γ-molybdenum monocarbide (P$\bar{6}$m2), Ca$_{Mo}$ center, 1 in every 18 substituted by r²SCAN+SOC → density of states within about 0.4 eV of the Fermi level 0.353 states/eV per atom
Pt$_3$Ni$_4$Ge$_4$ (P3m1), Fe$_{Pt}$ center (14-fold site), 1 in every 9 substituted by PBEsol → density of states within about 0.4 eV of the Fermi level 0.504 states/eV per atom, spin polarisation near the Fermi level -2.32 %, largest spin moment on one atom 1.614 μB
MnNi$_2$Al$_4$ (R$\bar{3}$m) by LDA → density of states within about 0.4 eV of the Fermi level 0.588 states/eV per atom, spin polarisation near the Fermi level -50.04 %, largest spin moment on one atom 1.861 μB
Ba$_2$PtInO$_6$ (Fm$\bar{3}$m) by r²SCAN+D3(BJ)-ATM → density of states within about 0.4 eV of the Fermi level 0.574 states/eV per atom
B2 VRu (Pm-3m), Ti substituting for V, 1 in 16 by HSE06 → density of states within about 0.4 eV of the Fermi level 0.785 states/eV per atom
Ti$_4$Mo$_2$Si$_5$ (C2/c), Sb$_{Si}$ center (next to 4 Mo, 3 Si and 3 Ti), 1 in every 20 substituted by TM → density of states within about 0.4 eV of the Fermi level 0.513 states/eV per atom
Y$_4$In$_2$O (I4/mmm), Y$_{In}^{0}$ center, 35 atoms per supercell by PBEsol → density of states within about 0.4 eV of the Fermi level 0.703 states/eV per atom
LaScAu$_4$In$_2$ (R$\bar{3}$m) by r2SCAN → density of states within about 0.4 eV of the Fermi level 0.432 states/eV per atom
LaPtSn (P31m) by r²SCAN+rVV10 → density of states within about 0.4 eV of the Fermi level 0.355 states/eV per atom
Mg$_4$Rh$_2$AuCu (R$\bar{3}$m), Cd$_{Mg}$ center (14-fold site), 1 in every 16 substituted by HSE06 → density of states within about 0.4 eV of the Fermi level 0.316 states/eV per atom
YScCu2Ga2 (P-3m1), Al substituting for Ga, 1 in 12 by HSE03 → density of states within about 0.4 eV of the Fermi level 0.418 states/eV per atom
Ag$_2$CuTiS$_4$ (I$\bar{4}$2m) by r²SCAN+D3(BJ)-ATM (remark: doubtful: the average over energy may be far from the value at the Fermi level itself, and can even change the other way) → density of states within about 0.4 eV of the Fermi level 0.535 states/eV per atom
HfZr$_3$NbN$_5$ (I4mm), Hf$_{Zr}^{0}$ center (site 3 of 3), 50 atoms per supercell by HSE06 (remark: doubtful: the cells may differ in a second way, such as a distortion that only some of them made, so their differences needn't come from the stated change) → density of states within about 0.4 eV of the Fermi level 0.247 states/eV per atom
LaN$_2$ (I4/mmm), C$_{N}$ center, with 4.17% carbon by r2SCAN (remark: doubtful: the cells may differ in a second way, such as a distortion that only some of them made, so their differences needn't come from the stated change) → density of states within about 0.4 eV of the Fermi level 0.514 states/eV per atom
NiBiTe (Pmn2$_1$), Co$_{Ni}$ center, 1 in every 8 substituted by r²SCAN+rVV10 → density of states within about 0.4 eV of the Fermi level 0.516 states/eV per atom
VRuCoPt (Pmmm), v$_{Pt}^{0}$ center, 32 atoms per supercell by BEEF-vdW → density of states within about 0.4 eV of the Fermi level 0.979 states/eV per atom
MnNiZn$_6$ (P4/mmm) by PBEsol → density of states within about 0.4 eV of the Fermi level 0.394 states/eV per atom, spin polarisation near the Fermi level -9.97 %, largest spin moment on one atom 2.925 μB
La$_2$Ir$_2$Cu (C2/m) by r²SCAN+SOC → density of states within about 0.4 eV of the Fermi level 0.594 states/eV per atom
TaW$_3$MoN$_5$ (P3m1), Cl$_{N}$ center (site 1 of 5), 1 in every 20 substituted by r²SCAN+D3(BJ)-ATM → density of states within about 0.4 eV of the Fermi level 0.426 states/eV per atom
MgLa2Zn4Si3 (C222), Al substituting for Si (4-fold site), 1 in 9 by vdW-DF3-opt2 → density of states within about 0.4 eV of the Fermi level 0.303 states/eV per atom
TaW$_2$CN$_2$ (P3m1), V$_{N}^{0}$ center (next to 3 Ta and 3 W), 24 atoms per supercell by WC → density of states within about 0.4 eV of the Fermi level 0.311 states/eV per atom
NbNiSn (P6$_3$/mmc), Sb$_{Sn}$ center, 1 in every 12 substituted by SOGGA11 → density of states within about 0.4 eV of the Fermi level 0.985 states/eV per atom
CsCu$_4$S$_3$ (P4/mmm), Mn$_{Cu}$ center, 1 in every 16 substituted by SOGGA → density of states within about 0.4 eV of the Fermi level 0.455 states/eV per atom, spin polarisation near the Fermi level 16.59 %, net spin moment of the cell 3.978 μB, largest spin moment on one atom 3.732 μB
Nb2IrRh (P4/mmm), neutral Rh-on-Ir antisite, 32-atom cell by r2SCAN → density of states within about 0.4 eV of the Fermi level 0.789 states/eV per atom